Calculated properties

Task: estimate the DFT (r2SCAN) result for tetragonal Os₄CoWSc₂B₂ (P4/mmm).
Answer: maximum local magnetic moment 1.49 μB, volume magnetization μ0M 0.00 T, unsigned degree of spin polarisation at EF 0.00 % and FM stabilisation energy against the most favourable competing order -9 meV per magnetic atom

Q: What does DFT (r2SCAN) give for CuIr3O8 (Immm)?
A: The K0 is 250 GPa.

Q: What does DFT (r2SCAN) give for orthorhombic CoFeTi₂Si (Imm2)?
A: The net magnetization is 0.27 Bohr magnetons per atom.

Task: estimate the r2SCAN+rVV10 result for monoclinic CuY₃As₂O₂ (P2₁/m).
Answer: net magnetization 0.00 Bohr magnetons per atom

Task: estimate the DFT (r2SCAN) result for monoclinic Ga₂Mg₂O₃ (C2/m).
Answer: formation enthalpy -2.14 eV/atom

Q: What does r2SCAN+rVV10 give for In2VAsSe6 (P-1)?
A: The crystal density is 5.76 g/cc, the energy relative to competing phases is 11 meV atom⁻¹, the cohesive energy is 3.56 eV/atom and the total DOS at the Fermi energy is 0.16 per eV per atom.

Task: estimate the DFT (r2SCAN) result for rhombohedral AlSi₃N₅ (R3m).
Answer: net magnetization 0.00 Bohr magnetons per atom

Task: estimate the DFT (r2SCAN) result for tetragonal InCr₂Ti (P4₂/mmc).
Answer: formation enthalpy 0.05 eV/atom